DFT results

Calculations on FeNi2Sb [Fm-3m] with DFT (r2SCAN) (remark: not the ground state) yield a bulk modulus of 164 GPa. Calculations on VNb2Mo4 [R3m] with DFT (r2SCAN) yield a formation energy of 0.3 eV per atom. With DFT (PBEsol), we obtain for Fe14AlSn [Cmmm] (+1% biaxial strain in the (010) plane) a volume of 12 Å³ per atom. Calculations on Cu4SnPbS4Se2 [Cm] (in the unit cell of Cu4PbGeS4Se2) with DFT (r2SCAN) yield a mean distance to the nearest neighbour of 2.316 Å and a mean distance from the Sn site to its 4 nearest neighbours of 2.502 Å. Calculations on Ni6Pd2Sn3Sb [Pmm2] with v2-sregTM yield a theoretical band gap of 0.0 eV. With DFT (PBEsol), we obtain for TiFeRhGe [F-43m] (in the unit cell of MnFeRhGe) a largest spin moment on one atom of 0.929 μB. Calculations on CdHgZn2Se4 [Pm] with SevenNet-l3i5+D3(BJ) (machine-learned potential) yield a bulk modulus of 55 GPa. Calculations on AuCu3 [I4/mmm] (ε = +4.5% along [001], all other strain components zero) with PET-OMat-S (machine-learned potential) yield an energy relative to the unstrained cell of 13.22 meV/atom and a uniaxial stress, positive in tension of 6.768 GPa. Calculations on HfV3O6 [R-3] (on the lattice of HfNb3O6) with PBEsol+DMFT yield a largest lasting moment of a d shell in the paramagnet of 1.965 μB and a largest instantaneous moment of a d shell of 2.227 μB. Calculations on a nanosheet of InI3 (indium(III) iodide) with HSEsol yield an electron affinity of 4.3 eV. Calculations on CuCNTe [P63mc] with DFT (PBEsol) (remark: without LO-TO splitting) yield a highest zone-center phonon of 2168 cm⁻¹. With MACE-MPA-0 (machine-learned potential), we obtain for Na4Li4HfZrO8 [P-1] a shear modulus (Hill average) of 38.57 GPa, a Young's modulus (Hill average) of 96.31 GPa, a Poisson's ratio (Hill average) of 0.248, a longitudinal speed of sound in a polycrystal of 5.494 km/s, a transverse speed of sound in a polycrystal of 3.178 km/s and an elastic Debye temperature of 452.5 K. Calculations on MgMnAu2 [Fm-3m] with SevenNet-l3i5 (machine-learned potential) yield a lowest optical phonon at the zone centre (negative if imaginary) of 62.86 cm⁻¹. Calculations on UGa2 [P6/mmm] with DFT (r2SCAN) (remark: doubtful: the cell's symmetry or starting geometry may have kept it from a lower structure) yield a lowest optical phonon at the zone centre (negative if imaginary) of 109.4 cm⁻¹. With LAK, we obtain for HfZrO4 (HZO) [P4/nmm] (remark: doubtful: it includes the strain energy of another functional's geometry) a formation energy of -3.8 eV per atom. With mBJ, we obtain for CoPS (cobalt phosphosulfide) [P21/c] an onset of strong absorption (10 per μm) of 1.947 eV, a reflectance at 589 nm of 44.94 %, a refractive index at 589 nm of 4.891, an extinction coefficient at 589 nm of 0.910, a refractive index at 193 nm of 2.074 and an extinction coefficient at 193 nm of 2.147. With rev-vdW-DF2, we obtain for HoSCl [Pmmn] a density of 4.917 g/cm³, a mean distance to the nearest neighbour of 2.671 Å, a lattice constant a of 4.015 Å, a lattice constant b of 5.327 Å, a lattice constant c of 7.340 Å and a mean distance from the Cl site to its 2 nearest neighbours of 2.653 Å. Calculations on KLaI4 [P4/mmm] with BEEF-vdW yield a theoretical smallest direct gap of 1.308 eV. Calculations on Cs2MnF4 (cesium tetrafluoromanganate(II)) [Fmmm] with DFT (LDA) yield an electron effective mass of 0.55 electron masses. With evGW0@PBEsol, we obtain for La2Y2O4I3Br [I4mm] a theoretical smallest direct gap of 5.639 eV. Calculations on Ti2V2C3 [R3m] with RPA@r2SCAN (remark: doubtful: it includes the strain energy of another functional's geometry) yield a formation energy of -0.6 eV per atom. With MACE-MPA-0 (machine-learned potential), we obtain for Ta2N2SO [P-1] a formation energy of -1.4 eV per atom. With WC, we obtain for SrHOF [P63mc] (shear strain of +1.5% between the [1-100] and [11-20] directions) an energy relative to the unstrained cell of 0.111 meV/atom and a shear stress of 0.191 GPa. With DFT (r2SCAN), we obtain for Al3Te2 [R-3m] a density of states within about 0.2 eV of the Fermi level of 0.288 states/eV per atom, a shear modulus (Hill average) of 29.43 GPa, a Young's modulus (Hill average) of 74.15 GPa, an elastic constant C11 of 84.07 GPa, an elastic constant C12 of 24.53 GPa and an elastic constant C13 of 38.71 GPa. With DFT (r2SCAN), we obtain for WTiSi2C4 [P3m1] (P3m1-type order, 20% pairs of dissimilar atoms) a lattice constant a of 3.159 Å, a lattice constant c of 10.82 Å, a density of 5.963 g/cm³ and a mean distance to the nearest neighbour of 1.929 Å. With SevenNet-l3i5 (machine-learned potential), we obtain for Ga6NP4As [P3m1] a shear modulus (Hill average) of 33.93 GPa, a Young's modulus (Hill average) of 88.50 GPa, an elastic constant C11 of 123.2 GPa, an elastic constant C12 of 58.19 GPa, an elastic constant C13 of 41.85 GPa and an elastic constant C33 of 147.9 GPa. With SCAN+rVV10, we obtain for Zr3GeO8 [I-42m] (ε_[001] = -1.6%, uniaxial) a theoretical band gap of 4.5 eV. With PBEsol+D3(BJ), we obtain for C30H15IN9 [P1] a largest spin moment on one atom of 0.034 μB. Calculations on PtPd2Au [P4/mmm] (ε_biax = +3% in the (001) plane) with DFT (PBEsol) (remark: doubtful) yield an energy relative to the unstrained cell of 10.72 meV/atom. With DFT (r2SCAN), we obtain for In3Al4AsP6 [R3m] a volume of 23 Å³ per atom. With DFT (r2SCAN), we obtain for MnTiCl6 [R-3] a largest spin moment on one atom of 4.475 μB and a median energy of the optical transitions of 4.520 eV. With SevenNet-0 (machine-learned potential), we obtain for Zr4PtIn3 [P4/mmm] (remark: without LO-TO splitting) a highest zone-center phonon of 180 cm⁻¹.